regular Si-O bond near the interface of nitrided SiO2 on Si(001), 0.9 Å into the amorphous SiO2 from interface 1, total charge 0, reaction: among the atoms of Si-O + H2, a step that breaks H-H and forms Si-H and O-H; r²SCAN + harmonic transition-state theory (remark: one path at one site in one model; a more direct path may be much lower; a higher saddle may be missing; only H's modes are counted, with one too many at the saddle; no tunnelling; not checked against measurements); ratio of forward rate constants for H and D, k_f(H)/k_f(D), at 125 °C: 0.4; ratio of forward rate constants for H and D, k_f(H)/k_f(D), at 400 °C: 0.7; ratio of reverse rate constants for H and D, k_r(H)/k_r(D), at 125 °C: 1.0; ratio of reverse rate constants for H and D, k_r(H)/k_r(D), at 400 °C: 1.0
O-vacancy defect close to the Al2O3-on-In0.5Ga0.5As(001) interface (In0.5Ga0.5As termination: As), 1.8 Å into the amorphous Al2O3 from interface 1, the upper As-terminated (001) face of In0.5Ga0.5As against Al2O3, total charge +1, reaction: H in the O vacancy → the vacancy + H on a nearby anion; r²SCAN + harmonic transition-state theory (remark: one path at one site in one model; an end point may not be fully relaxed; more than one step, with one saddle converged; only H's modes are counted; no tunnelling; not checked against measurements); ratio of forward rate constants for H and D, k_f(H)/k_f(D), at 125 °C: 2.7; ratio of forward rate constants for H and D, k_f(H)/k_f(D), at 400 °C: 1.9